Within r2SCAN, a bismuth substitutional on iridium in IrO2 in P42/mnm, #136 (remark: not checked against measurements) is found to have a Bi impurity formation energy, referenced to bulk Bi and bulk Ir of 0.95 eV. A vacancy–calcium defect pair (V_Ga–Ca_Ga) in beta-Ga2O3 (Ga sites: CN = 4 to O, d_avg = 1.84 Å, and CN = 6 to O, d_avg = 2.00 Å, M = 2 μB (q = 0), 1 μB (q = -1)) was studied in DD-r2SCAN (remark: the same atoms are lower as another defect; such values missed their lab check), where its photon energy of vertical emission on electron capture at charge 0, if radiative equals 1.61 eV and its vertical electron photoionization energy of the defect in charge state -1 equals 4.32 eV. A hydrogen–nitrogen defect pair (H_i–N_O) in hexagonal La2O3 in P-3m1, #164 (charge +1, spin 1/2, on the O site with 6 La at a mean 2.73 Å, about C1 symmetry, nucleus: N with 1 H at 1.03 Å and 6 La at 2.78 to 2.92 Å, part of the defect and with the most spin) was studied in r2SCAN on HSE06 geometries (remark: this charge is never the stable one), where its ¹⁴N quadrupole coupling constant e²qQ/h equals -5.32 MHz and its Voronoi atomic spin population ρ equals 0.752 electrons. An O atom (bonded to 2 In and 2 Ga; 3.99 Å from the defect) at an O vacancy (charge 0; the missing O was bonded to 3 Ga; nearest metals Ga at 1.9 Å, Ga at 2.2 Å, Ga at 2.4 Å, Ga at 2.6 Å and Ga at 3.9 Å) in amorphous In-Ga-O with In:Ga = 1:5 was studied in HSE06 on r2SCAN geometries (remark: such values missed their lab check; a learned potential made the glass), where its C_Q(¹⁷O) equals 1.98 MHz. Within PBEsol, Ga randomly substituted for Al in NiAl in Pm-3m, #221 (concentration 50% on the aluminum sublattice, 25.0 per 100 sites overall) is found to have a d_min(Al–Al) of 2.84 Å, a shortest Al–Ga distance of 2.84 Å, a shortest Al–Ni distance of 2.46 Å, a d_min(Ga–Ga) of 2.85 Å, a shortest Ga–Ni distance of 2.46 Å and a d_min(Ni–Ni) of 2.83 Å. Palladium diffusing by the vacancy mechanism in Ni2Al3 in P-3m1, #164 (Al sublattice, paired with V_Al, rich limits at the elemental references or the onset of spontaneous vacancy formation, other compounds not considered) was studied in PBEsol on r2SCAN geometries (remark: the same calculation in r2SCAN missed its lab check; diffusion in real samples may be far faster), where its activation energy for diffusion including vacancy formation in the nickel-rich limit equals 3.01 eV and its activation energy for diffusion including vacancy formation in the aluminum-rich limit equals 4.05 eV. the dissociation of adsorbed H2O2 into 2 adsorbed OH on Ir(111) with 7.8 preadsorbed CO per nm² (surface cell area 1.03 nm²) was studied in rev-vdW-DF2 (remark: this method missed its lab check on clean surfaces' barriers; the layer rearranges into a higher form than its reference, and a lower one may exist; any barrier to entering the layer is left out), where its apparent activation energy relative to the gas-phase reactant equals -0.31 eV. Within RPBE//rev-vdW-DF2, the reaction Ru(Me-amd)2(CO)2* → Ru(CH3NC(CH3)NCH2)(Me-amd)(CO)2* + H* on Ru(0001) precovered with 5.7 CO per nm² (1.59 nm² cell, Me-amd: N,N'-dimethylacetamidinate) is found to have an apparent activation energy relative to the gas-phase reactant of 1.89 eV. An In atom (with a share of the trapped electrons; neighbours O at 2.18, 2.22 and 2.24 Å; H at 2.45 Å; nearest metal Zn at 2.98 Å; 1.72 Å from the defect) at an O vacancy holding one H (charge -1; as H on metal; the missing O was bonded to 2 In and 1 Zn; nearest metals In at 1.7 Å, Zn at 1.8 Å, In at 2.6 Å, Zn at 2.8 Å and In at 3.0 Å) in amorphous In-Zn-O with In:Zn = 1:5 was studied in r2SCAN (remark: a learned potential made the glass; it may ionize in a larger cell; metals trap two of the electrons, and in HSE06 such forms are almost never as stable as charge +1), where its change in atomic-sphere s occupancy Δns (same atom, with the defect minus without) equals 0.18. Within PBEsol, CoAl in Pm-3m, #221 (one-dimensional strain normal to (111), laterally clamped) is found to have a true tensile stress σ at ε = 36% of 33.0 GPa. Within LAK with a full core hole on r2SCAN geometries, an O atom (of a hydroxyl; neighbours Zn at 2.12 Å (which has 5 O), In at 2.18 Å (5 O), In at 2.34 Å (6 O); H at 0.987 Å; 0.99 Å from the defect) at interstitial H (charge +1; as a hydroxyl; nearest metals In at 2.5 Å, Zn at 2.5 Å, In at 2.6 Å, In at 2.8 Å and In at 3.0 Å) in amorphous indium gallium zinc oxide with an atomic ratio of In:Ga:Zn = 4:1:1 (broadened by 1 eV, energy scale aligned to the experimental peak of ZnO) (remark: such values missed their lab check; a learned potential made the glass) is found to have a X-ray absorption onset E_onset at the O K edge (0.25 Mb criterion) of 533.34 eV, a center of gravity of the O K-edge absorption from 528 to 548 eV of 539.01 eV, an O K-edge XANES peak energy (peak 1 of 2) of 536.1 eV and an energy of the 2nd of 2 maxima in the oxygen K-edge X-ray absorption spectrum of 537.8 eV. C on O's site in HfO2 in Pca21 (on the O site with 4 Hf neighbours at a mean 2.18 Å, net spin 1 μB at charge +5 and 0 μB at charge +4) was studied in HSE06 + one-dimensional multiphonon theory (remark: it has rearranged away from the named sites; one charge is never the lowest (negative U); an unsure charge correction; a lower structure may be missing; the repulsion is overstated; such values missed their lab check badly, and real capture can be far faster), where its direct non-radiative multiphonon capture cross-section for holes at 300 K, defect initially in charge state +4 equals 3.5e-21 cm², its direct non-radiative multiphonon capture cross-section for holes at 150 K, defect initially in charge state +4 equals 3.9e-23 cm², its direct non-radiative multiphonon capture cross-section for holes at 450 K, defect initially in charge state +4 equals 2.7e-20 cm², its Cp (300 K, direct multiphonon capture, defect charge q = +4 before capture) equals 2.2e-14 cm³/s and its apparent activation energy Eσ for hole capture at charge +4, from the cross-section near 300 K equals 0.14 eV.